Pt(111)/Zr-ended CaZrO3(010) (orthorhombic perovskite structure) by r²SCAN+rVV10 with HSE06 band edges => electron Schottky barrier 3.04 eV
Pt(111)–monolayer Sb2Te3 interface by r²SCAN+rVV10 with HSE06 band edges (remark: this method failed a lab check: a barrier's change between two contacts, against spectra) => electron Schottky barrier 0.0172 eV, hole Schottky barrier 0.717 eV
film of L10 NbIr(110) on cubic ZnSe2(100) by r²SCAN+rVV10 with HSE06 band edges (remark: this method failed a lab check: a barrier's change between two metals on one substrate) => electron Schottky barrier 1.43 eV, hole Schottky barrier 0.226 eV
P63/m Nb3Te4(10-10) on R-3c PrAlO3(10-14) by r²SCAN+rVV10 with HSE06 band edges (remark: this method failed a lab check: a barrier's change between two metals on one substrate; 4f levels left out) => electron Schottky barrier 1.02 eV, hole Schottky barrier 4.42 eV
P4/mmm FePd(001) on P-4m2 InGaAs2(001) [zincblende (100)] by r²SCAN+rVV10 with HSE06 band edges (remark: this method failed a lab check: a barrier's change between two metals on one substrate) => electron Schottky barrier -0.285 eV, hole Schottky barrier 0.844 eV
Ge(111) covered by YGe by r²SCAN with HSE06 band edges => electron Schottky barrier 0.470 eV, hole Schottky barrier 0.182 eV
Pd(111) on BeO(11−20) (wurtzite structure) by r²SCAN+rVV10 with HSE06 band edges => electron Schottky barrier 5.62 eV
Fm-3m Pt(100) on P212121 BaSiO3(001) by r²SCAN+rVV10 with HSE06 band edges (remark: this method failed a lab check: a barrier's change between two metals on one substrate) => electron Schottky barrier 3.31 eV, hole Schottky barrier 3.15 eV
film of fcc Al(110) on cubic Ca3SnO(110) by r²SCAN+rVV10 with HSE06 band edges (remark: this method failed a lab check: a barrier's change between two metals on one substrate) => electron Schottky barrier 0.579 eV, hole Schottky barrier -0.338 eV
Fm-3m Ag(111) on P2/c ZnWO4(010) by r²SCAN+rVV10 with HSE06 band edges (remark: this method failed a lab check: a barrier's change between two metals on one substrate) => electron Schottky barrier 0.595 eV, hole Schottky barrier 3.75 eV
AlGaAs2(001) covered by Zr5Si3 by r²SCAN with HSE06 band edges (remark: this method failed a lab check: a barrier's change between two contacts on one III–V crystal; this method failed a lab check: a barrier's change between two nitrides or other such compounds on Si or Ge) => electron Schottky barrier 0.959 eV, hole Schottky barrier 0.780 eV
Fm-3m Co2MnAl(110) on Fd-3m ZnCr2O4(110) by r²SCAN+rVV10 with HSE06 band edges (remark: this method failed a lab check: a barrier's change between two metals on one substrate) => electron Schottky barrier 2.14 eV, hole Schottky barrier 2.11 eV
W(111)–monolayer SnSe interface by r²SCAN+rVV10 with HSE06 band edges (remark: the sheet didn't stay whole; this method failed a lab check: a barrier's change between two contacts, against spectra) => electron Schottky barrier 0.685 eV, hole Schottky barrier 0.860 eV
film of AuCu3-type TmIn3(111) on hexagonal BN(0001) by r²SCAN+rVV10 with HSE06 band edges (remark: this method failed a lab check: a barrier's change between two metals on one substrate; 4f levels left out) => electron Schottky barrier 2.43 eV, hole Schottky barrier 3.08 eV
film of fcc Al(100) on orthorhombic FeP2(101) by r²SCAN+rVV10 with HSE06 band edges (remark: this method failed a lab check: a barrier's change between two metals on one substrate) => electron Schottky barrier 0.400 eV, hole Schottky barrier 1.21 eV
film of rhombohedral PtTe(0001) on cubic GaAs(111)B by r²SCAN+rVV10 with HSE06 band edges (remark: this method failed a lab check: a barrier's change between two metals on one substrate) => electron Schottky barrier 1.31 eV, hole Schottky barrier 8.74e-05 eV
film of monoclinic TaAs2(20-1) on rhombohedral SrNiF6(10-10) by r²SCAN+rVV10 with HSE06 band edges (remark: this method failed a lab check: a barrier's change between two metals on one substrate) => electron Schottky barrier 0.487 eV, hole Schottky barrier 3.35 eV
Si(111) covered by Zr5Ge3 by r²SCAN with HSE06 band edges => electron Schottky barrier 0.554 eV, hole Schottky barrier 0.565 eV
film of cubic Nb3Al2C(100) on α-CdP2(010) by r²SCAN+rVV10 with HSE06 band edges (remark: this method failed a lab check: a barrier's change between two metals on one substrate) => electron Schottky barrier 1.31 eV, hole Schottky barrier 0.809 eV
Ni(111)/BaO-ended BaZrO3(001) (cubic perovskite structure) by r²SCAN+rVV10 with HSE06 band edges => electron Schottky barrier 1.83 eV
a-Si0.6La0.4O1.31N0.33/4H-SiC insulator-semiconductor interface by r²SCAN with hybrid band edges (remark: a learned potential made the glass; this method failed a lab check: barrier for electrons) => CBO (Si0.6La0.4O1.31N0.33 relative to 4H-SiC) 1.41 eV
film of hexagonal Hf5Ge3(0001) on antifluorite Be2C(111) by r²SCAN+rVV10 with HSE06 band edges (remark: this method failed a lab check: a barrier's change between two metals on one substrate) => electron Schottky barrier 1.01 eV, hole Schottky barrier 0.898 eV
Fm-3m ScSe(100) on R-3c ZnCO3(10-14) by r²SCAN+rVV10 with HSE06 band edges (remark: this method failed a lab check: a barrier's change between two metals on one substrate) => electron Schottky barrier 1.24 eV, hole Schottky barrier 4.60 eV
film of fcc Au(111) on orthorhombic Ca2Si(001), lattice match 4 by r²SCAN+rVV10 with HSE06 band edges (remark: this method failed a lab check: a barrier's change between two metals on one substrate) => electron Schottky barrier 0.561 eV, hole Schottky barrier 0.116 eV